1. amorphous InGaZnO₄ with a low mass density of 5.53 g cm⁻³, Zn atom (bonded to 3 O and 1 H; to 5 O without the defect; 1.69 Å from the defect) at an O vacancy holding one H (charge -1; as H on metal; the missing O was bonded to 1 Ga and 3 Zn; nearest metals Zn at 2.0 Å, Ga at 2.2 Å, Zn at 2.5 Å, Zn at 2.5 Å and Zn at 2.7 Å): HSE06 on r2SCAN geometries (remark: such values missed their lab check; a learned potential made the glass; it may ionize in a larger cell; metals trap two of the electrons, and in HSE06 such forms are almost never as stable as charge +1; the sign means little, as η is near 1) C_Q(⁶⁷Zn) 19.0 MHz